At the r²SCAN+D3(BJ) level, a freestanding sheet of At2 Cd1 in #166 (1 layer) shows an EA of 3.68 eV.
According to DFT-PBEsol, a neutral scandium vacancy (V_Sc) (next to 1 Ni, 6 Sc and 7 Zn) in Ni1 Sc6 Zn5 in #65 (36-atom cell, from the pure elements) has a formation energy E_f of 2.29 eV.
According to DFT-r2SCAN, the (010) face of As2 S1 Sc3 in #71 (8.0 Å film) has a work function φ of 3.43 eV.
According to DFT-PBEsol, MnRu2As in Fm-3m has a density of states within about 0.4 eV of the Fermi energy of 0.596 states/eV per atom, a spin polarization P close to the Fermi level of 77.46 % and a largest local magnetic moment (spin contribution) of 3.317 μ_B.
At the DFT-HSE06 level, a (11-20) film of TiAuAl (about 9 Å thick) shows a calculated bandgap energy of 0.00 eV.
At the DFT-r2SCAN level, C1 Ga1 La3 in #12 shows a volume per atom of 26.5 A^3/atom.
At the PET-OMat-S (machine-learned potential) level, the (11-20) surface of Ru2Rh2Co3 in R3m (3.9 Å film) shows a γ_surf of 2.42 J/m2.
At the DFT-HSE06 level, Cs3 O5 Re1 in #63 shows an a of 9.763 Å, a b lattice parameter of 8.977 Å and a c-axis lattice parameter of 9.115 Å.
According to HSE12, selenium replacing chlorine (Se_Cl) in Cl1 N1 U1 in #129 (25% Se) has a cell spin magnetic moment of 7 μ_B and a largest local magnetic moment (spin contribution) of 1.999 μ_B.
According to HSEsol, Ga1 Sb1 Te3 in #11 has a calculated E_g (direct) of 0.728 eV.
At the PET-OMat-S (machine-learned potential) level, Mg1 Sc2 Se1 in #166 shows a lowest q = 0 optical phonon frequency ν_opt (minus sign if imaginary) of 139.4 1/cm.
According to DFT-PBEsol, K1 P2 Rb3 Zn1 in #160 has a volume per atom of 36.2 A^3/atom.
According to DFT-HSE06, the (010) face of Ge1 Ni3 Pd2 Si3 in #38 (16.1 Å film) has a calculated bandgap energy of 0.00 eV.
According to mBEEF, the (100) face of Ge1 O1 Sc1 in #129 (9.2 Å film) has a density of states within about 0.2 eV of the Fermi energy of 0.151 states/eV per atom.
At the r²SCAN+rVV10 level, the (010) surface of TaSi2C3 in Cmc21 (8.5 Å film) shows a density of states within about 0.2 eV of the Fermi energy of 0.411 states/eV per atom.
According to PET-OMat-S (machine-learned potential), Ba2 S6 Sn1 Te1 in #31 has a formation energy of -0.95 eV/atom.
At the r²SCAN+D4 level, the (11-20) face of Mg1 S2 in #166 (5.9 Å film) (remark: doubtful: it includes the strain energy of another functional's geometry) shows a γ_surf of 0.80 J/m2.
At the HSEsol+SOC level, a film, in (100) orientation, of Al1 Ca1 Si1 Zn2 (about 12 Å thick ({100} on the underlying tetragonal axes), with Li for the outermost Ca) shows a density of states within about 0.2 eV of the Fermi energy of 0.196 states/eV per atom.
According to HSE12, the (110) face of Cu5 Sc1 Y4 in #123 (9.6 Å film) (remark: doubtful: it includes the strain energy of another functional's geometry) has a γ_surf of 1.17 J/m2.
At the DFT-PBEsol level, neutral phosphorus on the cobalt site (P_Co) in dittmarite-type KH2CoPO5 (40-atom cell) shows a cell spin magnetic moment of 8 μ_B and a largest local magnetic moment (spin contribution) of 2.315 μ_B.
According to DFT-PBEsol, the (11-20) face of Al1 Ru4 Ta2 Ti1 in #166 (10.9 Å film) has a density of states within about 0.2 eV of the Fermi energy of 0.522 states/eV per atom.
At the DFT-HSE06 level, the (001) face of B1 Ba1 Pd4 in #62 (6.0 Å film) shows a work function φ of 2.74 eV.
According to DFT-HSE06, Se1 Te1 W1 in #59 (remark: doubtful: it includes the strain energy of another functional's geometry) has a formation energy of -0.36 eV/atom.
According to SOGGA, the (10-10) face of Bi1 La2 S1 in #166 (7.6 Å film) has a work function φ of 2.89 eV.
At the DFT-HSE06 level, Al1 Nb1 O4 in #109 shows an a of 6.457 Å, a c-axis lattice parameter of 5.894 Å, a calculated density of 4.970 g/cc, an avg. NN distance r_NN of 1.888 Å and a min. internuclear distance of 1.874 Å.
At the AM05 level, Pb6 S7 Sn1 in #71 shows a calculated E_gap (HOMO-LUMO) of 0.183 eV.
According to DFT-r2SCAN, Y4CuSeS2 in P2/m has an a of 6.951 Å, a b lattice parameter of 3.912 Å and a c-axis lattice parameter of 6.960 Å.
At the DFT (LDA) level, the (100) face of Cu1 Hf1 Pd1 Pt1 in #119 (9.9 Å film) shows a work function φ of 4.77 eV.
At the DFT-r2SCAN level, neutral platinum on the indium site (Pt_In) (3-fold site) in Ba1 In5 Pt1 in #123 (28-atom cell) shows an average outward displacement of the defect's nearest neighbors of -0.111 Å and a largest displacement magnitude among host-lattice atoms of 0.667 Å.
According to PBEsol+DMFT, the (100) surface of GdCr2Si2 in I4/mmm (3.8 Å film) has a largest screened d-shell local moment in the paramagnetic phase of 1.036 μ_B, a maximum short-time (τ = 0) d-shell moment of 2.321 μ_B and a quasi-particle mass in units of the bare band mass of 1.755.
According to DFT-r2SCAN, Ni5 Ta1 in #65 has a volume per atom of 11.5 A^3/atom.
At the DFT-r2SCAN level, the (11-20) surface of BaYZn2Ge2 in P-3m1 (4.2 Å film) shows a density of states within about 0.2 eV of the Fermi energy of 0.845 states/eV per atom.